DFT results

- tetragonal Pt4Cu (I4/m), (101) face, d_slab = 9.8 Å: r2SCAN+rVV10 density of states within about 0.2 eV of the Fermi level 1.329 states/eV per atom
- orthorhombic Ti4Cu4Al23Ga (Fmmm): LDA density of states within about 0.4 eV of the Fermi level 0.368 states/eV per atom
- W2MoS4Te2, neutral S vacancy (V_S) (site 4 of 4) in a sheet, 27-atom cell, chemical potentials of the pure elements: PBEsol formation energy 3.42 eV
- rhombohedral SrMgPd4Sn2 (R-3m), (11-20) face, d_slab = 6.8 Å: HSE12s calculated band gap 0.00 eV
- orthorhombic AgCu4AuSn2 (Amm2), substitutional Zn on the Ag site (Zn_Ag), 1-in-4 replacement: HSE06 (remark: doubtful: it includes the strain energy of another functional's geometry) substitution energy -0.11 eV
- tetragonal FrK2NbO4 (I-42m): r2SCAN electron effective mass 0.52 electron masses
- hexagonal Sc2Co3Ga (P63/mmc): PBEsol (remark: doubtful: it relaxed to a cell whose proportions differ from the given one's by over 8%) transverse speed of sound in a polycrystal 3.000 km/s, elastic Debye temperature 419.2 K
- hexagonal Hf4AuGaN2 (P-6m2), (11-20) face, d_slab = 4.8 Å: r2SCAN work function 3.60 eV
- monoclinic In3Ga5Se4S4 (Pm), 2D sheet, 1-layer: r2SCAN (remark: doubtful: it includes the strain energy of another functional's geometry) formation energy -0.70 eV per atom
- tetragonal Ca2Pd4SnSi3 (P-4m2), substitutional Ge on the Si site (Ge_Si) (5-fold site), 1-in-12 replacement: HSE06 density of states within about 0.4 eV of the Fermi level 0.377 states/eV per atom
- trigonal HfZrCN (P3m1), substitutional Cl on the N site (Cl_N) (site 1 of 3), 1-in-9 replacement: r2SCAN+D3(BJ)-ATM density of states within about 0.4 eV of the Fermi level 0.246 states/eV per atom
- cubic Mn2FeAs (F-43m), (110) face, d_slab = 8.0 Å: PBEsol (remark: doubtful) work function 4.54 eV
- rhombohedral SrInB2O6 (R-3): PBEsol density of states within about 0.4 eV of the Fermi level 0.469 states/eV per atom
- triclinic Ga2PAs (P1), neutral As self-interstitial (As_i), 32-atom supercell: r2SCAN largest shift of a host atom 1.292 Å
- FeCoPtNi5 (P4/mmm), Zn substituting for Pt, 1 in 4: r2SCAN density of states within about 0.4 eV of the Fermi level 0.800 states/eV per atom, spin polarisation near the Fermi level -63.80 %, net spin moment of the cell 34.68 μB, largest spin moment on one atom 3.175 μB
- monoclinic ScIn2Al3N6 (Cm), substitutional Cd on the Al site (Cd_Al) (site 2 of 3), 1-in-9 replacement: PET-OMat-S (machine-learned potential) substitution energy 4.80 eV
- Sc2Ti2Sn2O (I4/mmm), (100) surface, 8.2 Å film: PBEsol surface energy 1.53 J/m²
- triclinic Nb3Rh7 (P-1), neutral Nb-on-Rh antisite defect (Nb_Rh) (site 1 of 4), 30-atom supercell: r2SCAN+D3(BJ)-ATM density of states within about 0.4 eV of the Fermi level 0.681 states/eV per atom
- Ti3MoNi2 (P4/mmm), neutral Ti-on-Ni antisite, 24-atom cell, from the pure elements: MACE-MPA-0 (machine-learned potential) formation energy 1.22 eV
- BeZn2Te3 (Imm2), (100) surface, 10.4 Å film: LDA electron affinity 3.62 eV
- monoclinic In3Ga2P5 (C2), substitutional As on the P site (As_P) (site 1 of 3), 1-in-15 replacement: r2SCAN+D3(BJ)-ATM calculated widest gap near the Fermi level 1.445 eV, calculated gap between filled and empty levels 1.445 eV
- NiCdF6 (R-3), neutral Cd-on-Ni antisite, 32-atom cell: r2SCAN calculated widest gap near the Fermi level 1.312 eV, calculated gap between filled and empty levels 0.440 eV
- cubic ZrNi2Sn (Fm-3m): LDA (remark: doubtful: it includes the strain energy of another functional's geometry) formation energy -0.56 eV per atom
- monoclinic Ga4Al2P3Sb3 (Pm), neutral Sb vacancy (V_Sb) (next to 1 Al and 3 Ga), 24-atom supercell: SCAN+rVV10 (remark: doubtful: the moment doesn't fit the electron count, so bands are partly filled on this k-mesh) net spin moment of the cell 0.535 μB, largest spin moment on one atom 0.069 μB
- rhombohedral Zr2Rh3Si (R-3m), neutral Si-on-Rh antisite defect (Si_Rh), 24-atom supercell: PBEsol density of states within about 0.4 eV of the Fermi level 0.768 states/eV per atom
- monoclinic CuGe2As3 (Cm), substitutional Se on the As site (Se_As) (next to 2 Cu and 2 Ge), 1-in-15 replacement: r2SCAN substitution energy 0.13 eV
- tetragonal Ta2Co3Ni3Al4 (I4/mmm): N12 formation energy -0.53 eV per atom
- cubic CaAgRhH6 (F-43m), neutral H vacancy (V_H), 72-atom cell, chemical potentials of the pure elements: PET-OMat-S (machine-learned potential) formation energy 0.68 eV
- tetragonal WRu4Al3 (I4/mmm), (100) face, d_slab = 10.6 Å: HISS calculated band gap 0.00 eV
- Co3Pd2Ni5 (Cm), neutral Co-on-Pd antisite (next to 5 Co, 3 Ni and 5 Pd), 30-atom cell, from the pure elements: MACE-MPA-0 (machine-learned potential) formation energy 0.16 eV
- tetragonal Ti4RuAg (P4/mmm), (110) face, d_slab = 4.2 Å: mBEEF density of states within about 0.2 eV of the Fermi level 1.367 states/eV per atom
- Hg2CuTi-type Mn2CoGe, substitutional Cu on the Co site (Cu_Co), 1-in-8 replacement: r2SCAN (remark: doubtful) substitution energy 0.36 eV